Hf₂V₃Si₄ (P2₁/c); DFT (r2SCAN); electron occupation of the 5d subshell per hafnium atom 3.3; normalized first moment of the occupied Hf 5d projected density of states about EF -3.09 eV; electron occupation of the 3d subshell per vanadium atom 4.1; normalized first moment of the occupied V 3d projected density of states about EF -2.15 eV; electron occupation of the 3p subshell per silicon atom 3.0; normalized first moment of the occupied Si 3p projected density of states about EF -3.97 eV
C₁₅H₁₄BrNO₂ (P1̄); r2SCAN+rVV10; electron occupation of the 2p subshell per nitrogen atom 3.7; centroid of the occupied N 2p PDOS (E_VBM = 0) -6.14 eV; electron occupation of the 4p subshell per bromine atom 5.0; centroid of the occupied Br 4p PDOS (E_VBM = 0) -2.82 eV
In(SeO3)(OH) (P-1); DFT (r2SCAN); electron occupation of the 5s subshell per indium atom 0.5; centroid of the occupied In 5s PDOS (E_VBM = 0) -5.39 eV; electron occupation of the 5p subshell per indium atom 0.8; centroid of the occupied In 5p PDOS (E_VBM = 0) -3.69 eV; electron occupation of the 1s subshell per hydrogen atom 0.3; centroid of the occupied H 1s PDOS (E_VBM = 0) -5.36 eV
FrRbSe₂ (P6̄2m); r2SCAN+rVV10; electron occupation of the 4p subshell per rubidium atom 6.0; centroid of the occupied Rb 4p PDOS (E_VBM = 0) -11.03 eV; electron occupation of the 4p subshell per selenium atom 4.8; centroid of the occupied Se 4p PDOS (E_VBM = 0) -1.64 eV
Mn₂Ni₂IrPtAl₂ (P4̄m2); DFT (r2SCAN); electron occupation of the 5d subshell per platinum atom 9.1; normalized first moment of the occupied Pt 5d projected density of states about EF -4.48 eV; electron occupation of the 3p subshell per aluminum atom 2.6; normalized first moment of the occupied Al 3p projected density of states about EF -4.34 eV
Cs5Fe3O6 (P212121); r2SCAN+U; electron occupation of the 5p subshell per cesium atom 5.9; centroid of the occupied Cs 5p PDOS (E_VBM = 0) -8.58 eV; electron occupation of the 3d subshell per iron atom 6.0; centroid of the occupied Fe 3d PDOS (E_VBM = 0) -3.69 eV; electron occupation of the 2p subshell per oxygen atom 5.3; centroid of the occupied O 2p PDOS (E_VBM = 0) -2.27 eV
Ta3Se4 (P63/m); DFT (r2SCAN); electron occupation of the 5d subshell per tantalum atom 4.1; normalized first moment of the occupied Ta 5d projected density of states about EF -2.89 eV; electron occupation of the 4p subshell per selenium atom 4.4; normalized first moment of the occupied Se 4p projected density of states about EF -4.31 eV
Y3Au4In2 (Amm2); DFT (r2SCAN); electron occupation of the 5p subshell per indium atom 2.4; normalized first moment of the occupied In 5p projected density of states about EF -2.79 eV
Mg₃SnSe₄ (I4̄2m); r2SCAN+rVV10; electron occupation of the 5s subshell per tin atom 2.0; centroid of the occupied Sn 5s PDOS (E_VBM = 0) -5.95 eV; electron occupation of the 5p subshell per tin atom 1.7; electron occupation of the 4p subshell per selenium atom 5.2; centroid of the occupied Se 4p PDOS (E_VBM = 0) -3.17 eV
HfZr3Pd12 (P4/mmm); DFT (r2SCAN); electron occupation of the 5d subshell per hafnium atom 2.7; normalized first moment of the occupied Hf 5d projected density of states about EF -4.33 eV; electron occupation of the 4d subshell per zirconium atom 2.8; normalized first moment of the occupied Zr 4d projected density of states about EF -4.18 eV; electron occupation of the 4d subshell per palladium atom 9.2; normalized first moment of the occupied Pd 4d projected density of states about EF -4.32 eV
C16H12O3 (P21); r2SCAN+rVV10; electron occupation of the 2p subshell per carbon atom 2.7; centroid of the occupied C 2p PDOS (E_VBM = 0) -4.86 eV; electron occupation of the 1s subshell per hydrogen atom 0.7; centroid of the occupied H 1s PDOS (E_VBM = 0) -5.30 eV; electron occupation of the 2p subshell per oxygen atom 4.4; centroid of the occupied O 2p PDOS (E_VBM = 0) -3.49 eV
CsCeO(AsO₄) (C2/c); DFT (r2SCAN); electron occupation of the 5p subshell per cesium atom 5.9; centroid of the occupied Cs 5p PDOS (E_VBM = 0) -5.83 eV; electron occupation of the 5d subshell per cerium atom 1.4; centroid of the occupied Ce 5d PDOS (E_VBM = 0) -2.66 eV; electron occupation of the 4f subshell per cerium atom 0.9; centroid of the occupied Ce 4f PDOS (E_VBM = 0) -1.02 eV
TmCr₂Si₂ (I4/mmm); DFT (r2SCAN); electron occupation of the 5d subshell per thulium atom 2.2; normalized first moment of the occupied Tm 5d projected density of states about EF -2.59 eV; electron occupation of the 3d subshell per chromium atom 5.1; normalized first moment of the occupied Cr 3d projected density of states about EF -2.02 eV; electron occupation of the 3p subshell per silicon atom 3.1; normalized first moment of the occupied Si 3p projected density of states about EF -3.17 eV
Ba₁₂Sb₅P₂ (C2/m); r2SCAN+rVV10; electron occupation of the 3p subshell per phosphorus atom 5.0; normalized first moment of the occupied P 3p projected density of states about EF -2.17 eV
Ba₂Mg₃Pd₂ (C2/m); DFT (r2SCAN); electron occupation of the 5p subshell per barium atom 6.0; normalized first moment of the occupied Ba 5p projected density of states about EF -14.06 eV; electron occupation of the 4d subshell per palladium atom 9.7; normalized first moment of the occupied Pd 4d projected density of states about EF -2.87 eV
C₂₈H₂₆CuN₄O₆ (P1̄); r2SCAN+rVV10; electron occupation of the 2p subshell per carbon atom 2.7; centroid of the occupied C 2p PDOS (E_VBM = 0) -5.21 eV; electron occupation of the 2p subshell per oxygen atom 4.7; centroid of the occupied O 2p PDOS (E_VBM = 0) -3.62 eV